Task: estimate the HSE06 result for the (11-20) surface of Hf2NbMoC4 (R3m) (8.0 Å film).
Answer: work function 3.65 eV